{"compound": "ordered Hf0.5Zr0.5O2", "space_group": "Pc", "system": "aluminum atom occupying a hafnium lattice site complexed with an yttrium atom occupying a zirconium lattice site, defect with net charge -2 in the polar orthorhombic polymorph, (001) planes occupied alternately by hafnium and zirconium", "method": "DFT (r2SCAN)", "remark": "such values missed their lab check", "initial-state O 1s BE shift vs. pristine bulk (one atom, 1.1 Å from defect center) [eV]": -0.83, "initial-state O 1s BE shift vs. pristine bulk (one atom, 1.8 Å from defect center) [eV]": -0.40, "initial-state O 1s BE shift vs. pristine bulk (one atom, 2.4 Å from defect center) [eV]": -0.65, "initial-state O 1s BE shift vs. pristine bulk (one atom, 2.7 Å from defect center) [eV]": -0.50, "initial-state O 1s BE shift vs. pristine bulk (one atom, 2.8 Å from defect center) [eV]": -0.57, "initial-state O 1s BE shift vs. pristine bulk (one atom, 3.0 Å from defect center) [eV]": -0.43}
{"compound": "vacancy-compensated Ba-doped Pca2₁ Hf0.5Zr0.5O2, Ba on 3.12% of cation sites and vacancies on 1.56% of O sites", "system": "(111) layer, -3% biaxial strain, one quasi-random Zr16Hf15BaO63 structure, lowest polarization-inversion path found with no constraint on the path, 32 formula units", "method": "DFT (r2SCAN)", "remark": "not checked against measurements", "energy barrier to polarisation reversal, ΔEb [meV per formula unit]": 22.6}
{"compound": "one H atom adsorbed on bare NiSi(010) (Pnma, b < a and b < c)", "method": "r2SCAN+rVV10", "remark": "the thin slab distorts; the surface is metastable, as it has a lower form", "distance to the closest Ni atom at the transition state for the easiest surface hop [angstrom]": 1.62, "height above the topmost atom of the clean surface at the saddle point of the lowest-barrier hop [angstrom]": 0.82, "net atomic charge from Bader analysis at the saddle of the easiest hop [e]": -0.36, "magnitude of the Hirshfeld atomic spin population N↑ − N↓ of the adatom at the easiest hop's saddle point [μB]": 0.00}
{"compound": "α-cristobalite SiO2(101) with 4.9 single silanols per nm²", "system": "band of the antisymmetric Mo-Cl stretch of Cl bonded to Mo (one mode per cell) at the reacting site before the step O-MoCl4* + N2H4 → O-MoCl3(NHNH2)* + HCl (earlier: MoCl5 binds at O-H and loses Cl as HCl), 1.6 nm² cell", "method": "r2SCAN+rVV10", "remark": "not checked against measurements", "IR intensity per cell from the dynamic dipole normal to the surface [km/mol]": 0.4}